Relaxed structures from a DFT study of interstitial He at the C core of the basal 90° Shockley partial in SiC (P63mc)

They can include metastable forms and reference structures, such as a clean host or a free molecule. Learned potentials proposed many of the starting structures, and made any amorphous part.

The defect in the dipole's cell (C448HeSi448), relaxed in r2SCAN:
897
Lattice="19.5304 -20.1947 -1.4829 17.7455 20.1947 1.5496 0 0 12.3107" pbc="T T T"
Si 5.337 -2.236 -0.069
C 19.093 -17.972 -0.024
Si 20.889 -17.346 -0.018
C 20.976 -15.452 0.001
C 15.684 -15.427 -0.011
Si 17.457 -14.805 -0.003
Si 22.767 -14.825 0.01
C 17.497 -12.912 0.016
C 22.81 -12.92 0.03
Si 15.734 -12.281 0.014
Si 21.038 -12.288 0.026
Si 26.381 -12.309 0.049
C 10.428 -10.412 0.025
C 15.738 -10.404 0.03
C 21.052 -10.393 0.04
Si 13.965 -9.787 0.031
Si 19.273 -9.765 0.038
Si 24.617 -9.745 0.05
C 8.652 -7.941 0.015
C 13.949 -7.912 0.047
C 29.972 -7.826 0.05
Si 10.425 -7.354 0.044
Si 15.707 -7.277 0.049
C 31.812 -5.319 0.027
Si 6.952 -4.812 -0.004
Si 28.18 -4.575 0.033
C 7.035 -2.924 -0.033
C 33.733 -2.814 -0.002
C 28.17 -2.602 -0.002
Si 31.965 -2.151 -0.021
Si 13.554 0.237 0.049
C 26.396 -10.393 0.052
C 19.255 -7.869 0.052
C 24.616 -7.829 0.061
Si 21.026 -7.234 0.059
Si 26.4 -7.177 0.063
C 10.431 -5.506 0.073
C 15.667 -5.399 0.063
C 20.976 -5.342 0.076
C 26.386 -5.256 0.076
Si 12.184 -4.883 0.055
Si 17.412 -4.742 0.07
Si 22.744 -4.694 0.086
C 12.196 -3.052 0.067
C 17.315 -2.851 0.084
C 22.63 -2.8 0.113
Si 15.531 -2.245 0.081
Si 20.805 -2.19 0.101
Si 26.228 -2.074 0.125
C 15.345 -0.356 0.08
C 20.586 -0.306 0.119
Si 18.783 0.318 0.099
Si 10.516 -2.388 0.201
Si 24.048 0.371 0.183
C 25.842 -0.219 0.293
C 11.027 -0.555 0.68
C 29.618 -0.195 1.3
C 12.569 -0.529 1.418
C 8.095 -0.415 1.371
C 2.9 -0.316 1.432
Si 4.714 0.299 1.403
Si 31.407 0.385 1.426
Si 18.237 -17.336 1.516
C 23.645 -15.468 1.549
C 18.322 -15.444 1.534
Si 14.828 -14.779 1.53
Si 20.104 -14.814 1.542
Si 7.775 -7.329 1.547
C 7.795 -5.467 1.538
C 4.433 -2.866 1.476
C 30.997 -2.76 1.53
Si 7.903 -2.31 1.5
Si 2.704 -2.212 1.471
Si 34.666 -2.188 1.532
Si 29.208 -2.051 1.498
C 34.872 -0.294 1.494
Si 36.673 0.331 1.512
C 4.91 2.188 1.458
C 31.58 2.274 1.499
Si 6.743 2.782 1.473
Si 33.354 2.879 1.516
Si 28.162 3.022 1.522
C 6.802 4.687 1.51
C 28.174 4.871 1.539
Si 29.944 5.451 1.539
C 12.203 9.773 1.546
Si 10.427 10.437 1.541
Si 15.774 10.403 1.548
C 15.8 12.306 1.53
C 21.107 12.292 1.541
Si 17.585 12.93 1.531
Si 22.88 12.904 1.546
Si 12.241 12.972 1.527
C 17.645 14.823 1.513
C 22.923 14.785 1.53
Si 14.098 15.483 1.506
Si 19.435 15.453 1.514
C 19.55 17.35 1.488
Si 17.805 17.994 1.482
C 14.854 -12.897 1.55
C 20.148 -12.915 1.561
C 25.482 -12.939 1.584
Si 13.089 -12.274 1.551
Si 18.381 -12.287 1.558
Si 23.707 -12.292 1.574
C 13.088 -10.409 1.567
C 18.389 -10.399 1.573
C 23.723 -10.387 1.585
Si 11.313 -9.805 1.568
Si 16.615 -9.773 1.573
Si 21.941 -9.755 1.582
Si 27.289 -9.745 1.594
C 11.306 -7.944 1.582
C 16.595 -7.886 1.589
C 21.93 -7.852 1.596
C 27.296 -7.818 1.599
Si 13.064 -7.314 1.593
Si 18.358 -7.251 1.594
Si 23.709 -7.209 1.602
Si 29.08 -7.171 1.587
C 13.041 -5.447 1.616
C 18.307 -5.364 1.611
C 23.67 -5.31 1.619
C 29.093 -5.236 1.574
Si 9.556 -4.873 1.599
Si 14.782 -4.789 1.607
Si 20.064 -4.718 1.618
Si 30.924 -4.661 1.563
Si 25.449 -4.645 1.625
C 14.714 -2.909 1.62
C 19.948 -2.826 1.638
Si 12.946 -2.356 1.596
Si 18.144 -2.21 1.631
C 17.935 -0.325 1.64
Si 16.124 0.294 1.628
C 10.303 2.099 1.626
C 15.938 2.187 1.613
C 21.248 2.229 1.629
C 26.426 2.392 1.632
Si 12.229 2.701 1.59
Si 17.699 2.831 1.613
Si 22.985 2.879 1.634
C 12.197 4.629 1.576
C 17.609 4.72 1.594
C 22.919 4.764 1.604
Si 8.608 5.3 1.559
Si 13.996 5.303 1.582
Si 19.374 5.364 1.596
Si 24.661 5.436 1.592
C 8.627 7.227 1.552
C 13.978 7.22 1.567
C 19.336 7.257 1.578
C 24.642 7.307 1.577
C 29.951 7.32 1.559
Si 12.196 7.858 1.56
Si 17.554 7.875 1.572
Si 22.868 7.901 1.578
Si 28.178 7.925 1.563
C 17.549 9.768 1.555
C 22.859 9.775 1.565
Si 21.091 10.403 1.558
Si 26.398 10.389 1.57
C 9.582 -3.015 1.651
C 25.355 -2.745 1.661
Si 23.493 -2.156 1.657
C 23.222 -0.278 1.708
Si 21.423 0.338 1.664
Si 9.799 0.212 1.804
Si 26.622 0.547 1.875
Si 28.83 0.549 2.802
Si 7.258 0.232 2.912
C 7.009 -2.96 3.025
Si 5.31 -2.253 3.017
C 5.48 -0.354 2.964
C 32.232 -0.265 2.979
Si 2.051 0.32 2.985
Si 34.03 0.347 3.028
He 11.408 0.84 3.041
C 7.594 2.124 3.037
C 2.224 2.212 3.003
C 29.004 2.396 3.04
Si 4.034 2.83 3.007
Si 30.762 2.943 3.045
C 14.975 14.838 3.048
Si 16.777 15.463 3.048
C 16.892 17.361 3.026
C 19.092 -17.972 3.056
Si 20.888 -17.346 3.063
C 20.975 -15.452 3.08
C 15.684 -15.427 3.066
Si 17.457 -14.805 3.075
Si 22.766 -14.824 3.091
C 17.496 -12.912 3.093
C 22.81 -12.919 3.108
Si 15.734 -12.281 3.092
Si 21.038 -12.287 3.104
Si 26.381 -12.308 3.13
C 10.427 -10.411 3.103
C 15.737 -10.403 3.108
C 21.052 -10.392 3.117
C 26.396 -10.392 3.131
Si 13.965 -9.786 3.11
Si 19.273 -9.764 3.116
Si 24.617 -9.745 3.127
C 8.651 -7.938 3.091
C 13.949 -7.911 3.129
C 19.255 -7.869 3.131
C 24.617 -7.829 3.139
C 29.973 -7.826 3.127
Si 10.422 -7.34 3.115
Si 15.705 -7.272 3.132
Si 21.026 -7.233 3.137
Si 26.4 -7.177 3.141
C 10.413 -5.484 3.138
C 31.813 -5.319 3.105
Si 6.939 -4.833 3.062
Si 12.143 -4.811 3.145
Si 28.181 -4.575 3.111
C 33.734 -2.814 3.076
C 28.17 -2.602 3.075
Si 31.966 -2.151 3.056
C 15.205 -0.363 3.137
Si 13.342 0.217 3.117
C 13.213 2.131 3.13
C 34.198 2.237 3.054
Si 14.993 2.794 3.135
C 9.493 4.647 3.128
C 14.918 4.69 3.124
C 20.272 4.737 3.139
C 25.542 4.836 3.132
C 30.807 4.816 3.073
Si 5.916 5.341 3.052
Si 11.299 5.282 3.116
Si 16.696 5.342 3.126
Si 22.027 5.385 3.138
Si 27.297 5.47 3.089
C 11.302 7.21 3.099
C 16.663 7.243 3.111
C 21.994 7.272 3.119
C 27.293 7.331 3.1
Si 9.524 7.865 3.093
Si 14.876 7.861 3.103
Si 20.217 7.885 3.114
Si 25.518 7.919 3.113
C 9.534 9.788 3.082
C 14.878 9.764 3.087
C 20.208 9.77 3.098
C 25.512 9.781 3.109
Si 13.102 10.412 3.082
Si 18.437 10.403 3.09
Si 23.741 10.397 3.102
C 13.126 12.325 3.068
C 18.459 12.299 3.073
C 23.747 12.274 3.088
Si 14.919 12.941 3.066
Si 20.236 12.922 3.075
C 20.291 14.811 3.057
Si 22.072 15.432 3.059
C 15.66 -5.393 3.151
C 20.976 -5.342 3.154
C 26.386 -5.256 3.153
Si 17.404 -4.738 3.152
Si 22.743 -4.693 3.164
C 12.087 -2.912 3.16
C 17.292 -2.845 3.167
C 22.628 -2.799 3.191
Si 10.306 -2.356 3.241
Si 15.494 -2.243 3.162
Si 20.802 -2.189 3.18
Si 26.228 -2.074 3.203
C 20.582 -0.305 3.197
Si 18.775 0.319 3.176
C 18.604 2.211 3.156
C 23.865 2.262 3.18
Si 9.457 2.728 3.16
Si 20.355 2.851 3.161
Si 25.567 2.974 3.169
Si 24.05 0.371 3.261
C 25.843 -0.219 3.37
C 9.697 -0.537 3.595
C 8.193 -0.56 4.281
C 29.618 -0.195 4.377
C 2.882 -0.318 4.534
Si 4.684 0.3 4.519
Si 31.407 0.385 4.503
C 17.991 19.89 4.536
Si 18.235 -17.335 4.595
C 23.643 -15.465 4.631
C 18.321 -15.443 4.612
Si 14.828 -14.779 4.608
Si 20.102 -14.813 4.62
C 14.853 -12.897 4.628
C 20.147 -12.914 4.638
Si 13.088 -12.273 4.628
Si 18.38 -12.286 4.636
C 13.085 -10.407 4.644
Si 11.312 -9.8 4.643
Si 7.77 -7.337 4.625
C 7.783 -5.478 4.616
Si 30.925 -4.661 4.64
C 4.427 -2.877 4.564
C 30.998 -2.76 4.608
Si 7.861 -2.392 4.572
Si 2.7 -2.215 4.558
Si 34.666 -2.188 4.61
Si 29.208 -2.051 4.575
C 34.871 -0.294 4.574
Si 36.672 0.331 4.593
C 4.898 2.191 4.553
C 31.58 2.273 4.577
Si 6.731 2.789 4.573
Si 33.354 2.88 4.594
Si 28.162 3.022 4.6
C 6.797 4.692 4.598
C 28.174 4.871 4.617
Si 29.944 5.451 4.617
C 8.626 7.229 4.636
C 13.985 7.23 4.645
C 29.951 7.32 4.636
Si 12.198 7.857 4.637
Si 17.553 7.875 4.647
Si 28.177 7.925 4.64
C 12.203 9.773 4.623
C 17.548 9.767 4.631
C 22.858 9.774 4.642
Si 10.428 10.437 4.619
Si 15.774 10.402 4.624
Si 21.089 10.401 4.635
Si 26.398 10.391 4.646
C 15.799 12.305 4.607
C 21.103 12.288 4.618
Si 17.584 12.93 4.608
Si 22.875 12.897 4.623
Si 12.242 12.972 4.604
C 17.644 14.823 4.591
C 22.912 14.774 4.606
Si 14.099 15.483 4.584
Si 19.434 15.452 4.592
C 19.549 17.35 4.568
Si 17.804 17.994 4.562
C 25.48 -12.937 4.664
Si 23.706 -12.291 4.653
C 18.389 -10.399 4.651
C 23.723 -10.387 4.663
Si 16.615 -9.772 4.651
Si 21.941 -9.755 4.66
Si 27.29 -9.745 4.672
C 11.302 -7.935 4.654
C 16.595 -7.885 4.667
C 21.931 -7.852 4.673
C 27.297 -7.817 4.677
Si 13.057 -7.297 4.663
Si 18.358 -7.249 4.671
Si 23.709 -7.209 4.68
Si 29.08 -7.17 4.665
C 13.023 -5.422 4.682
C 18.305 -5.362 4.687
C 23.67 -5.31 4.697
C 29.094 -5.236 4.652
Si 9.547 -4.897 4.687
Si 14.76 -4.761 4.686
Si 20.062 -4.717 4.695
Si 25.449 -4.645 4.702
C 14.656 -2.868 4.702
C 19.942 -2.823 4.713
C 25.356 -2.745 4.738
Si 12.865 -2.266 4.72
Si 18.133 -2.207 4.704
Si 23.494 -2.156 4.734
C 17.905 -0.322 4.701
Si 16.073 0.296 4.69
Si 21.425 0.339 4.737
C 10.473 2.1 4.732
C 15.921 2.189 4.679
C 21.249 2.23 4.705
C 26.427 2.392 4.71
Si 12.284 2.754 4.689
Si 17.69 2.828 4.685
Si 22.986 2.88 4.711
C 12.225 4.66 4.658
C 17.606 4.719 4.669
C 22.919 4.764 4.681
Si 8.606 5.302 4.652
Si 14.01 5.32 4.659
Si 19.372 5.362 4.672
Si 24.661 5.436 4.67
C 19.335 7.256 4.654
C 24.641 7.307 4.654
Si 22.868 7.9 4.655
C 9.554 -3.063 4.757
C 12.533 -0.392 4.754
C 23.224 -0.277 4.784
Si 10.63 0.194 4.987
Si 26.623 0.547 4.953
Si 7.454 0.21 5.906
Si 28.83 0.549 5.88
C 5.59 -0.355 6.009
C 19.089 -17.971 6.134
Si 20.884 -17.343 6.142
C 15.683 -15.427 6.144
Si 6.936 -4.847 6.149
C 7.005 -2.979 6.123
Si 5.325 -2.251 6.095
Si 31.965 -2.151 6.134
C 32.232 -0.265 6.057
Si 2.046 0.322 6.075
Si 34.028 0.347 6.106
C 7.66 2.113 6.088
C 2.22 2.214 6.087
C 34.197 2.237 6.131
C 29.003 2.396 6.118
Si 4.031 2.833 6.093
Si 30.762 2.943 6.123
Si 5.915 5.343 6.134
C 13.126 12.325 6.145
Si 14.919 12.941 6.143
C 14.975 14.838 6.126
C 20.288 14.808 6.137
Si 22.069 15.424 6.141
Si 16.778 15.463 6.127
C 16.892 17.361 6.106
C 20.972 -15.449 6.158
Si 17.456 -14.804 6.153
Si 22.763 -14.822 6.168
C 17.495 -12.911 6.171
C 22.808 -12.917 6.186
Si 15.733 -12.28 6.17
Si 21.036 -12.286 6.181
Si 26.384 -12.309 6.206
C 10.428 -10.409 6.18
C 15.735 -10.402 6.185
C 21.051 -10.392 6.195
C 26.398 -10.392 6.208
Si 13.963 -9.782 6.184
Si 19.273 -9.764 6.193
Si 24.618 -9.745 6.205
C 8.649 -7.941 6.17
C 13.945 -7.903 6.198
C 19.256 -7.868 6.207
C 24.617 -7.829 6.216
C 29.973 -7.824 6.205
Si 10.422 -7.347 6.197
Si 15.702 -7.266 6.205
Si 21.027 -7.233 6.213
Si 26.4 -7.176 6.218
C 10.415 -5.496 6.223
C 15.654 -5.383 6.22
C 20.977 -5.341 6.229
C 26.386 -5.255 6.231
C 31.813 -5.319 6.183
Si 12.146 -4.818 6.228
Si 17.401 -4.734 6.226
Si 22.744 -4.693 6.24
Si 28.181 -4.575 6.188
C 17.287 -2.841 6.24
C 33.733 -2.814 6.154
C 28.17 -2.602 6.153
Si 15.49 -2.227 6.24
C 15.249 -0.343 6.246
Si 18.772 0.32 6.239
C 13.236 2.162 6.232
C 18.602 2.212 6.227
Si 9.526 2.701 6.232
Si 15.012 2.809 6.221
Si 20.354 2.851 6.236
Si 25.567 2.974 6.246
C 9.515 4.633 6.201
C 14.929 4.702 6.203
C 20.272 4.738 6.215
C 25.542 4.836 6.21
C 30.807 4.816 6.15
Si 11.312 5.291 6.196
Si 16.704 5.348 6.205
Si 22.027 5.385 6.215
Si 27.297 5.47 6.167
C 11.305 7.216 6.178
C 16.668 7.247 6.189
C 21.994 7.271 6.196
C 27.292 7.331 6.177
Si 9.526 7.868 6.172
Si 14.881 7.867 6.181
Si 20.217 7.884 6.191
Si 25.518 7.919 6.19
C 9.535 9.79 6.16
C 14.88 9.768 6.165
C 20.207 9.769 6.175
C 25.512 9.781 6.186
Si 13.103 10.413 6.16
Si 18.437 10.402 6.168
Si 23.739 10.394 6.179
C 18.457 12.298 6.15
C 23.742 12.268 6.166
Si 20.234 12.919 6.153
C 12.088 -2.934 6.261
C 22.629 -2.799 6.266
Si 10.323 -2.399 6.33
Si 20.803 -2.188 6.252
Si 26.229 -2.074 6.28
C 20.58 -0.304 6.265
Si 13.414 0.269 6.267
Si 24.05 0.372 6.337
C 23.865 2.262 6.257
C 25.843 -0.219 6.448
C 9.886 -0.565 6.657
C 8.307 -0.547 7.333
C 29.617 -0.195 7.455
C 4.439 -2.871 7.645
Si 7.897 -2.381 7.643
Si 2.712 -2.212 7.636
C 2.922 -0.316 7.601
Si 4.752 0.296 7.573
Si 31.406 0.385 7.581
C 4.924 2.189 7.62
Si 6.767 2.773 7.632
Si 17.804 17.993 7.643
C 17.988 19.89 7.621
Si 18.234 -17.334 7.672
C 23.645 -15.466 7.702
C 18.32 -15.443 7.69
Si 14.828 -14.779 7.686
Si 20.101 -14.811 7.698
C 14.853 -12.897 7.705
C 20.147 -12.913 7.716
C 25.481 -12.938 7.737
Si 13.088 -12.273 7.705
Si 18.379 -12.286 7.713
Si 23.706 -12.291 7.729
C 13.086 -10.408 7.719
C 18.389 -10.398 7.728
C 23.723 -10.387 7.74
Si 11.313 -9.802 7.722
Si 16.615 -9.772 7.726
Si 21.941 -9.755 7.737
Si 27.29 -9.744 7.749
C 11.304 -7.938 7.736
C 16.596 -7.884 7.739
Si 7.771 -7.339 7.706
Si 13.061 -7.303 7.74
Si 18.359 -7.249 7.746
Si 29.08 -7.17 7.743
C 7.787 -5.482 7.7
C 29.093 -5.236 7.73
Si 30.924 -4.661 7.718
C 30.997 -2.76 7.686
Si 34.665 -2.188 7.689
Si 29.208 -2.051 7.653
C 34.869 -0.294 7.653
Si 36.669 0.332 7.673
C 31.58 2.274 7.654
Si 33.353 2.88 7.671
Si 28.162 3.022 7.678
C 6.81 4.683 7.669
C 12.234 4.67 7.74
C 17.613 4.725 7.748
C 28.174 4.87 7.695
Si 8.619 5.29 7.724
Si 14.018 5.328 7.739
Si 24.661 5.436 7.747
Si 29.944 5.451 7.694
C 8.63 7.223 7.711
C 13.989 7.236 7.723
C 19.338 7.259 7.733
C 24.641 7.307 7.732
C 29.95 7.32 7.714
Si 12.201 7.861 7.715
Si 17.556 7.878 7.726
Si 22.867 7.9 7.733
Si 28.178 7.926 7.717
C 12.205 9.776 7.701
C 17.549 9.769 7.709
C 22.857 9.772 7.72
Si 10.429 10.44 7.697
Si 15.775 10.404 7.702
Si 21.088 10.399 7.713
Si 26.397 10.389 7.725
C 15.799 12.307 7.686
C 21.101 12.286 7.696
Si 17.584 12.93 7.686
Si 22.873 12.892 7.701
Si 12.242 12.973 7.682
C 17.644 14.822 7.67
C 22.91 14.767 7.687
Si 14.099 15.483 7.662
Si 19.435 15.451 7.672
C 19.549 17.348 7.652
C 21.931 -7.852 7.75
C 27.296 -7.816 7.754
Si 23.709 -7.209 7.757
C 13.031 -5.43 7.758
C 18.307 -5.362 7.76
C 23.67 -5.31 7.774
Si 9.552 -4.904 7.773
Si 14.766 -4.761 7.763
Si 20.064 -4.717 7.77
Si 25.449 -4.645 7.779
C 14.671 -2.869 7.78
C 19.95 -2.824 7.787
C 25.356 -2.745 7.815
Si 12.887 -2.266 7.801
Si 18.145 -2.206 7.775
Si 23.493 -2.156 7.81
C 12.603 -0.382 7.848
C 17.942 -0.321 7.777
Si 16.136 0.304 7.766
Si 21.423 0.339 7.811
C 10.512 2.09 7.811
C 15.942 2.197 7.76
C 21.247 2.23 7.781
C 26.426 2.392 7.788
Si 12.307 2.768 7.773
Si 17.702 2.835 7.764
Si 22.984 2.879 7.788
C 22.918 4.764 7.758
Si 19.377 5.366 7.75
C 9.571 -3.072 7.853
C 23.222 -0.278 7.86
Si 26.622 0.547 8.031
Si 10.736 0.197 8.078
Si 7.52 0.216 8.994
Si 28.829 0.549 8.958
C 5.635 -0.352 9.084
C 32.23 -0.264 9.135
Si 2.062 0.323 9.14
C 19.092 -17.971 9.209
Si 20.888 -17.344 9.214
C 15.683 -15.427 9.222
C 20.974 -15.45 9.234
Si 17.457 -14.804 9.231
Si 22.766 -14.823 9.243
C 17.496 -12.912 9.249
Si 15.734 -12.282 9.247
Si 6.95 -4.832 9.23
C 7.037 -2.955 9.206
C 33.732 -2.814 9.232
C 28.17 -2.601 9.231
Si 5.347 -2.245 9.172
Si 31.964 -2.151 9.212
Si 34.026 0.347 9.184
C 7.685 2.114 9.162
C 2.226 2.215 9.157
C 34.196 2.237 9.209
C 29.003 2.395 9.195
Si 4.039 2.832 9.158
Si 30.762 2.943 9.201
C 30.807 4.816 9.228
Si 5.918 5.341 9.203
Si 27.297 5.47 9.244
Si 9.527 7.871 9.246
C 9.536 9.792 9.236
C 14.881 9.769 9.244
Si 13.103 10.414 9.238
Si 18.437 10.403 9.247
C 13.126 12.326 9.224
C 18.459 12.299 9.229
C 23.743 12.267 9.245
Si 14.919 12.941 9.222
Si 20.236 12.92 9.231
C 14.975 14.838 9.205
C 20.292 14.809 9.216
Si 22.074 15.427 9.22
Si 16.777 15.463 9.205
C 16.89 17.36 9.184
C 22.809 -12.919 9.263
Si 21.037 -12.287 9.258
Si 26.382 -12.307 9.281
C 10.428 -10.412 9.257
C 15.738 -10.405 9.261
C 21.052 -10.392 9.272
C 26.396 -10.391 9.285
Si 13.966 -9.788 9.26
Si 19.273 -9.764 9.27
Si 24.617 -9.745 9.282
C 8.652 -7.939 9.25
C 13.952 -7.915 9.271
C 19.255 -7.869 9.283
C 24.617 -7.829 9.294
C 29.973 -7.825 9.283
Si 10.425 -7.347 9.279
Si 15.706 -7.271 9.279
Si 21.027 -7.233 9.291
Si 26.4 -7.176 9.296
C 10.422 -5.495 9.309
C 15.665 -5.39 9.292
C 20.977 -5.342 9.306
C 26.386 -5.255 9.308
C 31.812 -5.319 9.26
Si 12.158 -4.83 9.303
Si 17.41 -4.737 9.301
Si 22.745 -4.694 9.317
Si 28.181 -4.575 9.266
C 12.115 -2.947 9.334
C 17.309 -2.845 9.313
C 22.631 -2.8 9.344
Si 15.524 -2.229 9.308
Si 20.807 -2.189 9.33
C 15.325 -0.342 9.307
C 20.59 -0.306 9.345
Si 13.521 0.273 9.314
Si 18.789 0.32 9.32
C 13.261 2.167 9.309
C 18.607 2.213 9.309
C 23.864 2.262 9.334
Si 9.555 2.687 9.313
Si 15.029 2.817 9.301
Si 20.357 2.852 9.316
Si 25.566 2.974 9.324
C 9.525 4.627 9.277
C 14.938 4.709 9.282
C 20.274 4.739 9.294
C 25.542 4.836 9.287
Si 11.317 5.296 9.273
Si 16.71 5.352 9.283
Si 22.028 5.385 9.294
C 11.306 7.22 9.256
C 16.67 7.251 9.267
C 21.995 7.272 9.275
C 27.293 7.331 9.254
Si 14.883 7.87 9.26
Si 20.218 7.885 9.27
Si 25.518 7.919 9.268
C 20.207 9.77 9.255
C 25.512 9.781 9.265
Si 23.739 10.394 9.258
Si 10.358 -2.393 9.421
Si 26.227 -2.074 9.358
Si 24.047 0.371 9.415
C 25.841 -0.219 9.525
C 9.976 -0.554 9.808
C 8.373 -0.522 10.451
C 29.617 -0.195 10.533
Si 4.753 0.3 10.636
Si 18.236 -17.335 10.749
C 4.442 -2.866 10.714
Si 7.935 -2.355 10.736
Si 2.714 -2.21 10.707
Si 29.208 -2.051 10.731
C 2.924 -0.315 10.669
C 34.871 -0.293 10.728
Si 36.672 0.332 10.745
Si 31.406 0.385 10.659
C 4.921 2.192 10.686
C 31.58 2.274 10.732
Si 6.757 2.781 10.693
Si 33.353 2.88 10.749
C 6.807 4.688 10.737
C 17.645 14.823 10.748
Si 14.098 15.483 10.739
Si 19.436 15.453 10.749
C 19.552 17.35 10.726
Si 17.807 17.994 10.718
C 17.997 19.891 10.692
C 23.646 -15.467 10.779
C 18.322 -15.444 10.767
Si 14.828 -14.779 10.764
Si 20.103 -14.813 10.775
C 14.854 -12.898 10.783
C 20.148 -12.915 10.794
C 25.482 -12.939 10.815
Si 13.089 -12.274 10.783
Si 18.381 -12.287 10.791
Si 23.707 -12.292 10.806
C 13.088 -10.409 10.798
C 18.39 -10.399 10.806
C 23.723 -10.387 10.818
Si 11.314 -9.806 10.799
Si 16.616 -9.774 10.804
Si 21.941 -9.755 10.815
Si 27.289 -9.745 10.827
C 11.308 -7.945 10.813
C 16.596 -7.887 10.817
C 21.93 -7.852 10.828
C 27.296 -7.817 10.832
Si 7.776 -7.328 10.785
Si 13.069 -7.321 10.811
Si 18.359 -7.251 10.824
Si 23.709 -7.209 10.835
Si 29.08 -7.17 10.821
C 7.8 -5.463 10.781
C 13.051 -5.461 10.821
C 18.309 -5.364 10.839
C 29.093 -5.236 10.807
Si 14.782 -4.778 10.835
Si 20.066 -4.719 10.848
Si 30.924 -4.661 10.796
C 14.715 -2.888 10.846
C 30.997 -2.76 10.763
Si 34.665 -2.187 10.765
C 12.768 -0.407 10.836
Si 16.16 0.3 10.847
C 15.943 2.193 10.846
Si 12.32 2.774 10.848
Si 17.704 2.834 10.846
Si 28.161 3.022 10.755
C 12.239 4.674 10.816
C 17.613 4.724 10.828
C 22.919 4.764 10.837
C 28.174 4.871 10.772
Si 8.613 5.304 10.787
Si 14.02 5.329 10.816
Si 19.377 5.365 10.83
Si 24.661 5.436 10.825
Si 29.944 5.451 10.772
C 8.628 7.231 10.782
C 13.99 7.236 10.8
C 19.338 7.259 10.812
C 24.642 7.306 10.81
C 29.951 7.32 10.791
Si 12.201 7.862 10.794
Si 17.556 7.878 10.805
Si 22.868 7.9 10.812
Si 28.178 7.925 10.795
C 12.204 9.776 10.779
C 17.549 9.769 10.789
C 22.858 9.774 10.799
Si 10.428 10.439 10.774
Si 15.774 10.403 10.782
Si 21.09 10.402 10.791
Si 26.398 10.39 10.804
C 15.8 12.306 10.764
C 21.105 12.289 10.774
Si 17.585 12.93 10.765
Si 22.878 12.898 10.779
Si 12.242 12.973 10.76
C 22.92 14.776 10.765
C 23.67 -5.31 10.852
Si 9.57 -4.885 10.862
Si 25.449 -4.645 10.858
C 19.955 -2.826 10.866
C 25.355 -2.745 10.894
Si 12.949 -2.301 10.856
Si 18.153 -2.21 10.855
Si 23.493 -2.156 10.889
C 17.958 -0.324 10.86
C 23.222 -0.278 10.94
Si 21.424 0.338 10.894
C 10.54 2.084 10.906
C 21.248 2.229 10.861
C 26.426 2.392 10.865
Si 22.985 2.879 10.867
C 9.616 -3.038 10.959
Si 26.621 0.547 11.108
Si 11.008 0.193 11.155
Si 28.829 0.549 12.036
Si 7.481 0.245 12.091
C 5.606 -0.345 12.153
C 32.232 -0.264 12.212
Si 2.055 0.323 12.209
C 7.649 2.14 12.225
C 2.226 2.214 12.232
Si 4.038 2.831 12.231
Si 34.029 0.347 12.261
C 34.198 2.237 12.286
C 29.003 2.396 12.273
Si 30.762 2.943 12.278
C 9.505 4.654 12.333
C 30.807 4.816 12.306
Si 5.918 5.34 12.278
Si 11.305 5.293 12.344
Si 27.297 5.47 12.322
C 11.304 7.217 12.332
C 16.666 7.246 12.345
C 27.293 7.33 12.332
Si 9.524 7.868 12.323
Si 14.878 7.864 12.34
Si 20.218 7.886 12.348
Si 25.518 7.919 12.346
C 9.534 9.79 12.314
C 14.879 9.766 12.323
C 20.208 9.771 12.332
C 25.512 9.781 12.342
Si 13.103 10.413 12.317
Si 18.438 10.403 12.325
Si 23.741 10.398 12.336
C 13.126 12.325 12.302
C 18.46 12.3 12.307
C 23.748 12.275 12.322
Si 14.919 12.941 12.3
Si 20.238 12.923 12.309
C 14.975 14.838 12.282
C 20.294 14.812 12.292
Si 22.077 15.433 12.295
Si 16.777 15.463 12.282
C 16.891 17.361 12.259
C 13.244 2.132 12.387
C 18.606 2.21 12.39
C 23.864 2.262 12.413
Si 9.497 2.734 12.353
Si 15.016 2.805 12.384
Si 20.357 2.851 12.395
Si 25.566 2.974 12.402
C 14.927 4.698 12.361
C 20.273 4.738 12.373
C 25.542 4.836 12.365
Si 16.703 5.346 12.363
Si 22.028 5.385 12.372
C 21.995 7.272 12.353
C 17.993 19.891 13.765
